Calculated properties

When an O atom (bonded to 1 Al at 1.90 Å and 2 Hf at 2.00 to 2.12 Å; 2.7 Å from the defect's centre; 1.9 Å into the monoclinic HfO2(001) from the electrode's outer plane) at a Ti vacancy (in the electrode's outer plane) in a stack of Ti$_{3}$AlC(001)/m-HfO$_{2}$(001)/Ti$_{3}$AlC(001) stack is calculated with PBEsol ΔSCF on r²SCAN geometries (remark: atoms' shifts narrowly missed their lab check; one small model of the interface; atoms move off their sites; the stack's own moments are left out; the shift's zero is unsure by a few tenths of an eV), the O 1s BE shift (zero at the mean line of defect-free monoclinic HfO$_{2}$(001), 3–5.5 Å from the metal) is -0.40 eV, the initial-state term of ΔE$_{B}$(O 1s) relative to the mean E$_{B}$ at 3–5.5 Å from the metal in defect-free monoclinic HfO$_{2}$(001) is -0.08 eV and the total minus initial-state O 1s binding-energy shift, both referenced to the average 3–5.5 Å from the metal in monoclinic HfO$_{2}$(001) without the defect is -0.32 eV.
When the etch step (*C)3SiH + H2O2(g) → (*C)2SiH(OH) + *C(OH) (H2O2 breaking the Si-C back bond) on SiC (4H polytype, (0001) surface, each top Si singly H-terminated) (0.98 nm² supercell) is calculated with r²SCAN+rVV10 (remark: this method missed its lab check on barriers; a higher saddle may lie on the way; a lower path may exist; a structure isn't fully relaxed; on the hexagonally stacked one of this polytype's two terraces; other bonds change too; the saddle covers only part of the step; the saddle may be that of another motion), the barrier height referenced to an intermediate is 5.44 eV, the transition-state energy relative to the separated reactants is 0.90 eV and the ΔE‡_rev (from an intermediate) is 5.74 eV.
We ran HSE06 on r²SCAN geometries on P-4m2 InAlP$_{2}$ doped with 1.4×10²¹ cm⁻³ Be (12.5% of the In sites) (periodically doped ordered alloy, neutral impurities, r2SCAN cell parameters from before doping, excluding SOC) (remark: this method missed its lab check) and found that its conductivity effective mass of the undoped host with the same number of holes in the rigid-band model is 0.667 mₑ and its unscreened ħω_p (undoped host, rigid bands, same hole concentration) is 1.68 eV.
When the band of the Mo-O stretch of OH bonded to Mo (mixed with the torsion of OH bonded to Mo; 2 modes per cell) at the reacting site after the step O-MoOCl3* + H2O → O-MoOCl2(OH)* + HCl (earlier: MoOCl4 binds at O-H and loses Cl as HCl) on α-cristobalite SiO2(101) with 4.9 single silanols per nm² (1.6 nm² cell) is calculated with rev-vdW-DF2 (remark: the product may have lower forms), the d$_{avg}$ of the bonds involved in the stretching mode is 1.836 angstrom.
When gaseous TaI4 (name: tantalum tetraiodide) is calculated with G0W0@ωB97X-D3(BJ)//ωB97X-D3(BJ) (remark: not checked against measurements), the electron binding energy of occupied level 1, numbered downward from the highest with degenerate levels taken together is 6.8 eV, the electron binding energy of occupied level 2, numbered downward from the highest with degenerate levels taken together is 9.7 eV, the electron binding energy of occupied level 3, numbered downward from the highest with degenerate levels taken together is 10.7 eV, the electron binding energy of occupied level 4, numbered downward from the highest with degenerate levels taken together is 11.2 eV, the electron binding energy of occupied level 5, numbered downward from the highest with degenerate levels taken together is 11.3 eV and the electron binding energy of occupied level 6, numbered downward from the highest with degenerate levels taken together is 11.5 eV.
When the aqueous cleavage of the Ti-N bond of Ti(NH$_{2}$)$_{3}$-NHTi(NH$_{2}$)$_{3}$ (a cluster model of a nitrogen-rich nitride of Ti) by HCl (direct mechanism with no adduct intermediate, 3 additional explicit waters, preformed etchant complex at 1 mol/L) is calculated with LC-ωPBE-D3(BJ)/SMD//B3LYP-D4 (remark: this method missed its lab check; the metal has fewer neighbors than in many solids, so may react far more easily than its film; the metal may hold too few waters; ωB97M-V's barriers on metals are below measured ones; forms with a further bridge, which can be much lower, were left out), the Δ‡G at 25 °C (greatest increase from the reactants or any preceding local minimum) is 74.0 kJ/mol and the log10 of the per-bond transition state theory rate in s⁻¹ at 25 °C with 1 M preformed etchant complex is -0.2.
When the reaction SiH2N(CH3)2* → SiHN(CH3)2* + H* on Mo/Si-terminated tetragonal MoSi2(110) is calculated with harmonic transition-state theory on r²SCAN+rVV10//rev-vdW-DF2 (remark: the same calculation in rev-vdW-DF2 missed its lab check on barriers), the decadic logarithm of the forward rate coefficient in s⁻¹ at 200 °C is 11.3, the decadic logarithm of the forward rate coefficient in s⁻¹ at 300 °C is 11.8, the decadic logarithm of the forward rate coefficient in s⁻¹ at 400 °C is 12.1 and the log10 k$_{b}$ (s⁻¹ per site, unit coverages) at 300 °C is 10.4.
We ran DFT (r2SCAN) on lanthanum-site silicon adjacent to a hydrogen interstitial in A-type lanthanum oxide (q = -2) (remark: such values missed their lab check) and found that its initial-state O 1s BE shift vs. pristine bulk (one atom, 5.5 Å from defect center) is -0.45 eV.
When platinum diffusion via vacancies in ditantalum nitride (P$\bar{3}$1m, no. 162) (occupying the Ta lattice site, associated with a missing Ta atom) is calculated with DFT (r2SCAN), the platinum Bader net charge in the minimum-energy state is -1.24 e, the magnetic moment of Pt in the lowest-energy state is 0 μB, the ground-state relaxation volume is -2.3 Å3, the shortest Pt-Ta distance in the lowest-energy state is 2.47 angstrom and the shortest Pt-N distance in the lowest-energy state is 2.90 angstrom.
When a tantalum interstitial in wurtzite gallium nitride (P6$_{3}$mc, no. 186) (total magnetization (μB): 1 for q = +4, 0 for q = +3, metastable minimum for q = +3) is calculated with HISS + one-dimensional multiphonon theory with HSE06 coupling (remark: the same atoms are lower as another defect; an unsure charge correction; other routes probably dominate; such values missed their lab check badly, and real capture can be far faster), the direct multiphonon electron capture cross-section at 300 K, charge state +4 is 1.8e-21 cm².
We ran hybrid DFT (HSE06) on oxygen-site nitrogen adjacent to oxygen-site nitrogen in anatase titanium dioxide (I4$_{1}$/amd, no. 141) (charge +1, spin 1/2, about Cs symmetry, nucleus: Ti with 4 O at 1.84 to 1.93 Å and 2 N at 1.90 to 2.23 Å, 2.23 Å from the atom with the most spin) (remark: not checked against measurements; this charge is never the stable one) and found that its nuclear quadrupole coupling constant C$_{Q}$ of ⁴⁷Ti is 7.04 MHz and its quadrupole asymmetry parameter is 0.31.
We ran DFT (r2SCAN) on nitrogen-site indium in hafnium nitride (Fm$\bar{3}$m, no. 225) (remark: not checked against measurements) and found that its E$_{sol}$(In) vs. bulk In and N$_{2}$ is 11.23 eV.
When a Zn atom (neighbours O at 1.94, 1.98 and 2.01 Å; H at 1.67 Å; nearest metal Zn at 2.79 Å; 1.67 Å from the defect) at an O vacancy holding one H (charge +1; as H on metal; the missing O was bonded to 1 In and 2 Zn; nearest metals Zn at 1.8 Å, In at 2.0 Å, Zn at 2.6 Å, Zn at 3.4 Å and Zn at 3.4 Å) in a-InGaZnO (In:Ga:Zn = 2:1:3) is calculated with LAK ΔSCF on r²SCAN geometries (remark: not checked against measurements; a learned potential made the glass; without the cell's charged background, about 0.2 eV higher per unit of positive charge), the E$_{B}$(Zn 2p) − ⟨E$_{B}$(Zn 2p, defect-free film)⟩ is 0.48 eV.
When Pmc21 MgZnO$_{2}$ doped with 1.3×10^21 cm^-3 Ga on Mg sites (6.25% substitution) (periodically doped ordered alloy, neutral impurities, r2SCAN cell parameters from before doping, excluding SOC) is calculated with LAK on r²SCAN geometries (remark: the same calculation in HSE06 missed its lab check), the rigid-band blue shift of the absorption edge of the undoped host at the same electron density is 1.094 eV, the optical mass m$_{opt}$ of the unperturbed host bands filled to the same electron concentration is 0.505 mₑ and the unscreened plasmon energy of the undoped host at matched electron density in the rigid-band approximation (RBA) is 1.90 eV.
When a parallel bilayer of PtS2 sliding from AbC AbC to AbC BcA stacking (sites lettered from the bottom, anions in capitals) is calculated with rev-vdW-DF2 (remark: not checked against measurements), the peak sliding shear stress from the AbC AbC stacking configuration is 1201 MPa.
When an O atom (bonded to 2 In and 1 Ga; 3.70 Å from the defect) at an O vacancy (charge +2; the missing O was bonded to 2 In, 1 Ga and 1 Zn; nearest metals In at 2.3 Å, In at 2.3 Å, Ga at 2.3 Å, Zn at 2.4 Å and Ga at 3.6 Å) in a-InGaZnO (In:Ga:Zn = 3:2:1) is calculated with DFT (r2SCAN) (remark: not checked against measurements; a learned potential made the glass; includes a lasting rearrangement of the glass; without the cell's charged background, about 0.2 eV higher per unit of positive charge; with the core hole its sign may differ), the initial-state O 1s core-level binding energy shift relative to the O average in the defect-free film is 0.17 eV and the defect-induced initial-state shift in the O 1s binding energy of the same atom is 0.13 eV.
When the etch reaction ScF3(s) + 2 THF(g) → ScF3(THF)2(g) of bulk crystalline ScF$_{3}$ (Pm-3m) is calculated with rev-vdW-DF2//r²SCAN+rVV10 (remark: only r2SCAN+rVV10 has a lab check's verdict), the net reaction energy per atom removed is 0.99 eV.
We ran B2GP-PLYP-D3(BJ)//ωB97X-D3(BJ) on gaseous NiH(iPr-amd) (name: (N,N'-diisopropylacetamidinato)hydridonickel) (remark: not checked against measurements; a ground state's spin is unsure) and found that its IP_ad is 7.33 eV.
We ran rev-vdW-DF2//r²SCAN+rVV10 on the reaction O-H* + Al(iBu)3 → O-Al(iBu)2* + isobutane (first ligand exchange) on hydroxylated α-Al2O3(0001), with 15.3 bridging OH per nm² (1.37 nm² cell) (remark: not checked against measurements) and found that its energy change on reactant adsorption (adsorbed minus separated) is -1.59 eV, its reaction energy with reactants and products at infinite separation is -2.67 eV, its reaction energy ΔE at the best site sampled, with reactants and products at infinite separation is -2.81 eV, its ΔE$_{rxn}$ from separated reactants to products still adsorbed on the surface is -3.11 eV and its energy required to desorb the gaseous product is 0.44 eV.
We ran DFT (r2SCAN) on a Ga atom (bonded to 4 O; 3.42 Å from the defect) at an O vacancy (charge +2; the missing O was bonded to 3 Ga; nearest metals Ga at 1.6 Å, Ga at 2.3 Å, Ga at 3.0 Å, Ga at 3.2 Å and Ga at 3.3 Å) in a-InGaZnO (In:Ga:Zn = 1:4:1) (remark: such values missed their lab check; a learned potential made the glass; includes a lasting rearrangement of the glass) and found that its ⁷¹Ga NMR quadrupolar coupling parameter C_Q is 21.5 MHz and its η (EFG) is 0.18.
We ran DFT (r2SCAN) on Ni segregated to the coincidence interface between Mo(110) and Ti(0001) (1 solute per 1.05 nm², 15:14 surface unit cell match, twist angle 0.4°, Ti strain 1.4% and -0.6%) (remark: not checked against measurements; an idealized interface, with no sites tried inside the Ti; the partner has distorted; may depend strongly on the coverage; the host has moments that may be an artifact) and found that its free-surface segregation energy of a solute from a substitutional site in bulk Mo to the Mo fracture surface (negative if bound) is -0.83 eV.
When Hf substituting for Pt at the unstable stacking fault for 1/6[11$\bar{2}$] slip on (111) in platinum (Fm$\bar{3}$m, no. 225) is calculated with PBEsol on r²SCAN geometries (remark: not checked against measurements), the segregation energy at the site closest to the fault plane (negative = bound) is -0.114 eV and the ΔE$_{seg}$ (most favorable site near the fault, negative = segregation favored) is -0.135 eV.
When Zn-substituted Pbca Hf$_{0.5}$Zr$_{0.5}$O$_{2}$ (antipolar orthorhombic), Zn/(all cations) = 3.12%, compensating O vacancy site fraction = 1.56% (ε$_{xx}$ = ε$_{yy}$ = 0% referred to the polar phase's (001) plane, this phase's own lowest-energy orientation, one SQS realization, Zr$_{16}$Hf$_{15}$ZnO$_{63}$) is calculated with DFT-PBEsol (remark: not checked against measurements), the total energy relative to the ferroelectric orthorhombic (Pca2_1) film is -8.1 meV per formula unit.
We ran RPBE//rev-vdW-DF2 on the bond scission of adsorbed CH$_{2}$OH that gives HCHO* and H* on rhodium (100) and found that its activation energy (E$_{a}$) relative to the adsorbed reactant state is 0.66 eV.